Simulation summary

| crystal | symmetry | system | functional | formation enthalpy [eV] |
|---|---|---|---|---|
| Pd2Si | P31m, No. 157 | neutral hydrogen interstitial (H_i), 27-atom cell, Pd-rich | PET-OMat-S (machine-learned potential) | 0.74 |